Calculated properties

reaction Ru(Me-amd)2(CO)2* → Ru(Me-amd)(CO)2* + Me-amd* on Ru(0001) precovered with 1.3 Me-amd per nm², 1.59 nm² cell, Me-amd: N,N'-dimethylacetamidinate by rev-vdW-DF2 (remark: the search may have missed a lower arrangement of the layer) -> Ru-N bond length in the transition state (breaking bond) 3.10 Å, transition-state imaginary-mode wavenumber with immobile slab atoms, sign dropped 59 cm-1, q_Bader(ads) at the TS -1.29 e, ZPE difference between transition state and initial state -0.03 eV
the reaction Ru(Me-amd)* + H* → Ru* + HMe-amd* on Al/Ru-terminated RuAl(110), HMe-amd: N,N'-dimethylacetamidine, Me-amd: N,N'-dimethylacetamidinate by rev-vdW-DF2 (remark: the saddle is only one stage's, and another may be higher; DFT didn't follow the whole path) -> Ru-N bond length in the transition state (breaking bond) 2.09 Å, N-H bond length in the transition state (forming bond) 1.47 Å, transition-state imaginary-mode wavenumber with immobile slab atoms, sign dropped 1192 cm-1, q_Bader(ads) at the TS -1.02 e, ZPE difference between transition state and initial state -0.05 eV